Calculated properties

According to RPBE, Ti3ScN4(01-18) (#166) (remark: on (01−18), next to N, Sc and Ti) has a barrier to splitting gaseous N2 in RPBE of 3.80 eV, a barrier to splitting adsorbed N2 in RPBE of 3.88 eV, a transition-state energy for splitting N2 in RPBE of 3.799 eV and an energy of N2's fragments side by side in RPBE of 2.85 eV.
At the RPBE level, GaFeCo2(110) (#225) (remark: on (110), next to Co and Fe) shows a barrier to splitting gaseous N2 in RPBE of 1.57 eV and a transition-state energy for splitting N2 in RPBE of 1.57 eV.
At the RPBE level, TiDySi(001) (#129) (remark: on (001), next to Dy and Si) shows a barrier to splitting gaseous N2 in RPBE of 0.52 eV and a transition-state energy for splitting N2 in RPBE of 0.524 eV.
At the RPBE level, the (010) surface of YGe3 (Cmcm) (remark: on the Y side of (010), next to Ge and Y) shows a barrier to splitting gaseous N2 in RPBE of 1.52 eV, a barrier to splitting adsorbed N2 in RPBE of 1.94 eV, a transition-state energy for splitting N2 in RPBE of 1.519 eV and an energy of N2's fragments side by side in RPBE of 0.56 eV.
At the RPBE level, GaCo4Mn3(110) (#229) (remark: on the MnCo side of (110), next to Co and Mn) shows a barrier to splitting gaseous N2 in RPBE of 0.54 eV, a barrier to splitting adsorbed N2 in RPBE of 0.94 eV, a transition-state energy for splitting N2 in RPBE of 0.541 eV and an energy of N2's fragments side by side in RPBE of -1.68 eV.
According to RPBE, iron diboride(100) (#62) (remark: on (100), next to B and Fe) has a barrier to splitting gaseous N2 in RPBE of 1.17 eV, an energy of N2's fragments side by side in RPBE of 0.88 eV and a transition-state energy for splitting N2 in RPBE of 1.172 eV.
At the RPBE level, Ni7CoGe8(-111) (#2) (remark: on (−111), next to Co, Ge and Ni) shows a barrier to splitting gaseous N2 in RPBE of 3.14 eV, a barrier to splitting adsorbed N2 in RPBE of 3.43 eV, a transition-state energy for splitting N2 in RPBE of 3.141 eV and an energy of N2's fragments side by side in RPBE of 3.00 eV.
According to RPBE, Ni2YP2(103) (#139) (remark: on (103), next to P and Y) has a barrier to splitting gaseous N2 in RPBE of 2.78 eV, a barrier to splitting adsorbed N2 in RPBE of 2.93 eV and a transition-state energy for splitting N2 in RPBE of 2.78 eV.
According to RPBE, Fe7Sc3B2(0001) (#166) (remark: on (0001), with the saddle 0.71 eV below the gas) has a barrier to splitting gaseous N2 in RPBE of 0.00 eV.
At the RPBE level, Ga2Cu4Ca(310) (#136) (remark: on (310), next to Ca, Cu and Ga) shows a barrier to splitting gaseous N2 in RPBE of 1.84 eV, a barrier to splitting adsorbed N2 in RPBE of 1.95 eV, a transition-state energy for splitting N2 in RPBE of 1.839 eV and an energy of N2's fragments side by side in RPBE of 0.35 eV.
At the RPBE level, niobium digermanide(0001) (#180) (remark: on (0001), next to Ge and Nb) shows a barrier to splitting gaseous N2 in RPBE of 2.05 eV, a barrier to splitting adsorbed N2 in RPBE of 2.56 eV and an energy of N2's fragments side by side in RPBE of 0.66 eV.
According to RPBE, GaZr4N2(130) (#63) (remark: on (130), with the saddle 0.47 eV below the gas) has a barrier to splitting gaseous N2 in RPBE of 0.00 eV.